First-principles data

Formula & Symmetry & Case & Method & Remark & Surface energy [J/m2] \\
\hline
BeZn$_{4}$S$_{5}$ & R3m & (11-20) face, 5.6 Å thick layer & HISS & doubtful: it includes the strain energy of another functional's geometry & 0.54 \\
KNa2P & Pmmn & (100) surface, 9.8 Å film & PET-OMat-S (machine-learned potential) & - & 0.36 \\
Y$_{3}$RuAl$_{3}$Sn$_{2}$ & P-62m & (10-10) face, 12.4 Å thick layer & r2SCAN & - & 1.15 \\
BaAs$_{3}$ & P2$_{1}$/c & (100) face, 12.9 Å thick layer & SevenNet-0 (machine-learned potential) & - & 0.22 \\
SrAsH & P2$_{1}$/m & (110) face, 12.6 Å thick layer & HSE06 & - & 0.32 \\
MoRuGe$_{4}$ & P2$_{1}$/m & (010) face, 5.2 Å thick layer & r2SCAN & - & 1.38 \\
LaPd4Sn2 & P42/mnm & (001) surface, 6.3 Å film & r2SCAN & - & 1.26 \\
CaMgPt$_{2}$Al$_{2}$ & P-3m1 & (10-10) face, 15.2 Å thick layer & MACE-MPA-0 (machine-learned potential) & - & 1.44 \\
ScCrAs$_{2}$ & R-3m & (11-20) face, 5.6 Å thick layer & HSE06 & doubtful: it includes the strain energy of another functional's geometry & 1.40 \\
Hf2AsP & R-3m & (10-10) surface, 6.4 Å film & LDA & doubtful: it includes the strain energy of another functional's geometry & 1.72 \\
Ti2Mo & I4/mmm & (001) surface, 18.9 Å film & HSE06 & doubtful: it includes the strain energy of another functional's geometry & 1.49 \\
Pd$_{2}$NiSn$_{4}$ & R-3m & (10-11) face, 10.8 Å thick layer & PBEsol & - & 0.90 \\
CoCu$_{4}$Al$_{5}$ & C2/m & (100) face, 5.0 Å thick layer & r2SCAN & - & 1.77 \\
CdZn$_{2}$SSe$_{2}$ & I-4m2 & (100) face, 10.0 Å thick layer & PBEsol & - & 0.40 \\
BaPb$_{2}$F$_{5}$I & P4/nmm & (100) face, 12.0 Å thick layer & PBEsol & - & 0.48 \\
HfAgGe$_{2}$ & P4/nmm & (100) face, 5.8 Å thick layer & r2SCAN+SOC & doubtful: it includes the strain energy of another functional's geometry & 1.57 \\
BaPt$_{2}$In & P6$_{3}$/mmc & (10-10) face, 12.0 Å thick layer & r2SCAN+SOC & doubtful: it includes the strain energy of another functional's geometry & 1.24 \\
Zr$_{2}$N$_{2}$O & C2/m & (100) face, 15.6 Å thick layer & SCAN+rVV10 & doubtful: it includes the strain energy of another functional's geometry & 1.88 \\
Hf$_{2}$CN$_{4}$ & P-3m1 & (11-20) face, 7.0 Å thick layer & r2SCAN & - & 1.48 \\
tetragonal Heusler FeRh$_{2}$Sn & - & (100) face, 4.1 Å thick layer & PBEsol+SOC & doubtful: it includes the strain energy of another functional's geometry & 1.89 \\
Y$_{4}$HfRh$_{5}$ & P4/mmm & (110) face, 7.0 Å thick layer & PBEsol & - & 1.50 \\
Na$_{3}$TaS$_{4}$ & I-42m & (100) face, 12.3 Å thick layer & PBEsol & - & 0.35 \\
Ir$_{2}$Rh$_{3}$ & P2$_{1}$/m & (010) face, 5.7 Å thick layer & HISS+SOC & doubtful: it includes the strain energy of another functional's geometry & 3.08 \\
MgAg$_{3}$Zn$_{3}$ & P6$_{3}$/m & (0001) face, 9.0 Å thick layer & HSE06 & doubtful: it includes the strain energy of another functional's geometry & 0.84 \\
MoPd$_{12}$ & Im-3 & (001) face, 7.3 Å thick layer & PBEsol & - & 1.98 \\
C11b Ti$_{2}$Pd & - & (101) face, 11.8 Å thick layer & AM05 & doubtful: it includes the strain energy of another functional's geometry & 2.38 \\
Ni$_{3}$Ge$_{2}$ & R-3m & (0001) face, 12.2 Å thick layer & PBEsol & - & 1.55 \\
Fe5CoNi4 & P4/mmm & (110) surface, 7.0 Å film & r2SCAN & - & 2.55 \\
HgZn$_{3}$S$_{3}$Se & R3m & (11-20) face, 9.8 Å thick layer & BEEF-vdW & doubtful: it includes the strain energy of another functional's geometry & 0.32 \\
MgCdSeTe & R3m & (11-20) face, 8.8 Å thick layer & HSE06 & - & 0.29 \\
Sc4Bi2O & I4/mmm & (100) surface, 10.7 Å film & MACE-MPA-0 (machine-learned potential) & - & 0.79 \\
Ag$_{2}$GeS$_{2}$Se & Cmc2$_{1}$ & (110) face, 18.0 Å thick layer & LDA & doubtful: it includes the strain energy of another functional's geometry & 0.38 \\